r2SCAN run on low-density a-InGaZnO4 (ρ = 5.53 g/cm³), O atom (bonded to 1 In and 3 Zn; 2.77 Å from the defect) at an O vacancy holding one H (charge -1; as H on metal; the missing O was bonded to 1 In, 1 Ga and 1 Zn; nearest metals Zn at 1.8 Å, In at 2.4 Å, Ga at 2.8 Å, In at 2.9 Å and Zn at 3.0 Å) (remark: such values missed their lab check; a learned potential made the glass; metals trap two of the electrons, and in HSE06 such forms are almost never as stable as charge +1; includes a lasting rearrangement of the glass) finished: ¹⁷O quadrupolar coupling constant C_Q = 1.69 MHz, asymmetry parameter η of the electric field gradient tensor = 0.72